Simulation summary

DFT (r2SCAN) run on cesium silver fluoride (CsAgF3) in #140, (100) surface, 12.6 Å film finished: density of states within about 0.2 eV of the Fermi energy = 0.226 states/eV per atom